| Compound | Space group | Case | Theory | Result | lab value |
|---|---|---|---|---|---|
| FeHfTe | F-43m | - | r2SCAN+rVV10 | density 11.14 g/cm³; energy above competing phases 249 meV/atom; cohesive energy 5.08 eV/atom | - |
| NaAg3O4 | P21/c | - | DFT (r2SCAN) | density 6.44 g/cm³; energy above competing phases 56 meV/atom; cohesive energy 3.09 eV/atom | - |
| Co2O3 | R-3c, rhombohedral | - | DFT (r2SCAN) | density 6.54 g/cm³; energy above competing phases -35 meV/atom; cohesive energy 4.92 eV/atom | Co2O3 (hexagonal): density = 5.18 g/cm³ |
| Fe7Mn2Si3 | P-3m1, trigonal | - | DFT (r2SCAN) | density 7.32 g/cm³; energy above competing phases 82 meV/atom; cohesive energy 4.60 eV/atom; states at Fermi level 0.71 per eV per atom | - |
| Bi6CuRh2 | Cm, monoclinic | - | DFT (r2SCAN) | density 10.94 g/cm³; energy above competing phases 99 meV/atom; cohesive energy 3.22 eV/atom; states at Fermi level 0.47 per eV per atom | - |
| Mo3NbO11 | P2_1/m, monoclinic | - | r2SCAN+rVV10 | density 4.10 g/cm³; energy above competing phases 46 meV/atom; cohesive energy 6.00 eV/atom; states at Fermi level 0.17 per eV per atom | - |
| C6Hf4O2Ta2Ti | P-3m1, trigonal | - | DFT (r2SCAN) | density 11.14 g/cm³; cohesive energy 7.94 eV/atom; states at Fermi level 0.15 per eV per atom | - |
| Co3Sn7 | Im-3m, cubic | - | DFT (r2SCAN) | density 8.68 g/cm³; energy above competing phases 126 meV/atom; cohesive energy 3.54 eV/atom; states at Fermi level 0.32 per eV per atom | - |
| Bi2Mg4O9 | P-3c1 | - | DFT (r2SCAN) | density 6.23 g/cm³; cohesive energy 4.46 eV/atom | - |
| KNaP4Pd2 | P-1, triclinic | - | DFT (r2SCAN) | density 4.49 g/cm³; cohesive energy 3.43 eV/atom | - |
| Ca4SiTe2 | I-42d, tetragonal | - | DFT (r2SCAN) | density 3.61 g/cm³; energy above competing phases 58 meV/atom; cohesive energy 3.78 eV/atom | - |
| Au | P6_3/mmc, hexagonal | - | r2SCAN+rVV10 | density 18.98 g/cm³; energy above competing phases 0 meV/atom; cohesive energy 3.81 eV/atom; states at Fermi level 0.27 per eV per atom | Au (Fm-3m): cohesive energy = 368.2 kJ/mol (enthalpy of atomisation); Au (fcc, Fm-3m): density = 19.32 g/cm³ (273 K) |
| DyO2Tl | R-3m, rhombohedral | - | hybrid DFT (HSE06) | density 9.78 g/cm³; energy above competing phases 120 meV/atom | - |
| CuF6Ni | R-3, rhombohedral | - | r2SCAN+U+rVV10 | density 4.52 g/cm³; energy above competing phases 24 meV/atom | - |
| Ba8Hf3O24Ta4 | Cmmm, orthorhombic | - | DFT (r2SCAN) | density 7.98 g/cm³; energy above competing phases 20 meV/atom; cohesive energy 6.90 eV/atom | - |
| CoGe2Rh | Pmn2_1, orthorhombic | - | DFT-LDA | density 9.40 g/cm³; states at Fermi level 0.61 per eV per atom | - |
| Lu3ThV4O12 | Pm | - | DFT (r2SCAN) | density 8.48 g/cm³; energy above competing phases 32 meV/atom; cohesive energy 6.86 eV/atom; states at Fermi level 0.12 per eV per atom | - |
| CuGdGe24HP5Si32 | P1, triclinic | - | HSEsol | density 3.85 g/cm³; energy above competing phases 89 meV/atom | - |
| CN4SiZr4 | P6_3mc, hexagonal | - | DFT (r2SCAN) | density 6.47 g/cm³; cohesive energy 6.96 eV/atom; states at Fermi level 0.058 per eV per atom | - |
| Al7Ca5Cu16La | I4mm, tetragonal | - | BEEF-vdW | density 5.14 g/cm³; energy above competing phases 27 meV/atom; states at Fermi level 0.46 per eV per atom | - |
| Fe3Mn3Ni2Zr4 | R-3m, rhombohedral | - | DFT (r2SCAN) | density 7.41 g/cm³; energy above competing phases 57 meV/atom; cohesive energy 4.85 eV/atom; states at Fermi level 0.84 per eV per atom | - |
| C4Nb6Sn3 | P-31m, trigonal | - | r2SCAN+rVV10 | density 8.14 g/cm³; energy above competing phases 38 meV/atom; cohesive energy 6.81 eV/atom; states at Fermi level 0.33 per eV per atom | - |
| Fe5Sb2Te2 | P42/m | - | DFT (r2SCAN) | density 7.36 g/cm³; energy above competing phases 74 meV/atom; cohesive energy 3.65 eV/atom; states at Fermi level 0.48 per eV per atom | - |
| AgCd15Hg11Se6Te20 | R3m, rhombohedral | ISPIN = 1 | r2SCAN+rVV10 | density 6.40 g/cm³; cohesive energy 2.19 eV/atom; states at Fermi level 0.065 per eV per atom | - |